Compound, Symmetry, System, Method, Valence band maximum below the vacuum level [eV]
Hg2Cd3S3Se2(11-20) surface, R3m, 8.6 Å slab, PBE, 5.70
AlScO3(11-20) surface, R3m, 8.0 Å slab, PBEsol, 6.38